First-principles data

According to r²SCAN, Li6 O4 [C2/m, No. 12] has a formation energy of -1.7 eV atom⁻¹.

According to r²SCAN+rVV10, Cd1 Sb2 Sn1 Te1 Zn1 [P3m1, No. 156] has a formation energy of -0.2 eV atom⁻¹.

At the r²SCAN level, Hf1 S5 Sn1 Sr1 [P212121, No. 19] shows a formation energy of -1.4 eV atom⁻¹.

At the r²SCAN+U level, MgCoO2 [P3m1] shows a formation energy of -2.1 eV atom⁻¹.

According to r²SCAN, Cl4 Gd2 K1 [C2/m, No. 12] has a formation energy of -2.2 eV atom⁻¹.

According to r²SCAN, Mn8 Si1 V7 [R-3m, No. 166] has a formation energy of -0.3 eV atom⁻¹.

At the r²SCAN+rVV10 level, Cr2RuS5 [P-1] shows a formation energy of -0.8 eV atom⁻¹.

According to r²SCAN+rVV10, Mg1 O1 Sn1 [Pmma, No. 51] has a formation energy of -1.9 eV atom⁻¹.

According to r²SCAN, silver tetraiodozincate [I-4, No. 82] has a formation energy of -0.5 eV atom⁻¹.

According to r²SCAN, Ge3 Nb1 [Cmce, No. 64] (no spin) has a formation energy of 0.1 eV atom⁻¹.

According to r²SCAN+rVV10, CaCr2Se4 [Fd-3m] has a formation energy of -1.1 eV atom⁻¹.

According to r²SCAN, DyLu2Co9 [R-3m] has a formation energy of -0.1 eV atom⁻¹.

At the r²SCAN+rVV10 level, Fe3 Sb2 [P-3m1, No. 164] shows a formation energy of 0.1 eV atom⁻¹.

At the r²SCAN level, Ba1 Ga5 Ti3 [C2/m, No. 12] shows a formation energy of -0.5 eV atom⁻¹.

At the r²SCAN+rVV10 level, Ti2CO2 [Pmn21] shows a formation energy of -2.4 eV atom⁻¹.

At the r²SCAN level, CaTcN2 [I-42d] shows a formation energy of -0.5 eV atom⁻¹.